Calculated properties

DFT-HSE06 predicts that olivine-type Lu2ZnS4 has a calculated least direct gap of 3.35 eV and a calculated band gap with spin-orbit coupling of 3.31 eV. Measurements on Lu2ZnS4 (Pnma) find a band gap of 3.7 eV (olivine type).